DFT results

With r²SCAN, we obtain for the (111) surface of HgIr2Se4 (space group Fd-3m) an IP of 4.8 eV. Calculations on Sr3Pd2O5 (space group Immm) with HSE06 with spin-orbit coupling yield an offset of the lowest direct bandgap above the fundamental bandgap (HSE06 hybrid functional with spin–orbit interaction) of 0.09 eV and a spin–orbit lowering of the HSE06 gap Eg of -0.01 eV.